Calculated properties

CsRbClI [P4mm], -3.6% biaxial strain in the (001) plane / optB88-vdW (remark: doubtful) / harmonic mean of the directional hole effective masses: 1.140 m0
rhombohedral HgGeSb2 [R3m, rhombohedral], +1.6% uniaxial strain parallel to [0001] / DFT (PBEsol) / theoretical Eg: 0.0 eV
hexagonal MoAs [P6_3/mmc, hexagonal] / rSCAN / theoretical Eg: 0.0 eV
rhombohedral Mo3WNb3 [R3m, rhombohedral], +1% isotropic strain within the (0001) plane / DFT-LDA / density of states N(E) averaged over approximately EF ± 0.2 eV: 0.838 states/eV per atom
monoclinic GaInO3 [Cm, monoclinic], -3.6% uniaxial strain parallel to [010] / HSE03 / theoretical Eg: 2.6 eV [experimental value: unstrained GaInO3 (β-Ga2O3 type, C2/m): band gap 3.3 eV (approximate)]
Hg2SeTe [R3m], on the lattice of Cd2SeTe / Stillinger-Weber (force field) (remark: without LO-TO splitting) / top zone-centre optical mode: 207 cm⁻¹
ScInGa2O6 [R3] / SevenNet-0+D3(BJ) (machine-learned potential) / V/N: 11 Å³ per atom
ZrHfN2Cl2, free-standing 2D crystal / DFT-LDA / ionization potential (IP): 6.8 eV
tetragonal SnRh2V [I4/mmm, tetragonal], +0.5% isotropic strain within the (001) plane / r2SCAN meta-GGA / lattice strain perpendicular to the (001) planes: -0.533 %
trigonal Al3Ga5Se8 [P3m1, trigonal] / r2SCAN meta-GGA (remark: doubtful: it includes the strain energy of another functional's geometry) / ΔEf: -0.8 eV/atom
tetragonal Tl8Cr4Eu [I4/mmm, tetragonal] / PBE+U / magnetic moment per atom: 0.0 Bohr magnetons per atom
orthorhombic RuPbO4 [Cmmm, orthorhombic], pressurized to 12 GPa / DFT (PBE) / V/N: 12 Å³ per atom
orthorhombic Ti2LuCsO6 [Amm2, orthorhombic], pressurized to 3 GPa / DFT (PBEsol) / theoretical Eg: 2.3 eV
B8 MgTe / DFT-LDA / theoretical Eg: 0.7 eV [experimental value: MgTe (phase not stated): band gap 3.6 eV]
rock-salt RbBr [Fm-3m] / DFT (PBEsol) / conduction-band effective mass: 0.37 m0
SnCdP2 chalcopyrite / PET-MAD-S 1.6 (machine-learned potential) / V/N: 26 Å³ per atom